First-principles data

Calculations on cubic BaMoO3 (element: O, hole: whole) with r2SCAN, with a whole hole yield a cross-section at the first peak of the O K edge with a whole hole of 0.276 Mb.